First-principles data

With transition-state theory on HSE06-D3(BJ)//r2SCAN+rVV10, we obtain for tricarbonyl(trimethylenemethane)ruthenium adsorbed on a full inhibitor layer of aniline (bound by aniline → C6H6N* + H*; 1.7 per nm²) on bare noncrystalline HfO2 (simulation cell cross-section 1.19 nm²) (remark: not checked against measurements; one patch of a glass that a learned potential made; with estimated vibrations) a Arrhenius activation energy of molecular desorption (250 °C) of 0.79 eV, a log10 of the rate constant of molecular desorption in s⁻¹ (150 °C) of 8.1, a log10 of the rate constant of molecular desorption in s⁻¹ (250 °C) of 9.9 and a log10 of the rate constant of molecular desorption in s⁻¹ (350 °C) of 11.1.